Simulation summary

## am-InGaZnO4, O atom (bonded to 1 In, 2 Ga and 1 Zn; 2.58 Å from the defect) at an O vacancy holding two H (charge +2; as one H on metal and a hydroxyl; the missing O was bonded to 2 In and 1 Ga; nearest metals Ga at 1.8 Å, In at 2.1 Å, In at 3.0 Å, Ga at 3.7 Å and Ga at 3.7 Å)
DFT (r2SCAN) results
remark: not checked against measurements; a learned potential made the glass; without the cell's charged background, about 0.2 eV higher per unit of positive charge; with the core hole its sign may differ
ΔE_B(O 1s, initial state) with respect to the pristine-film O average: 0.75 eV
O 1s binding energy shift in the initial-state approximation, relative to the same atom without the defect: 0.20 eV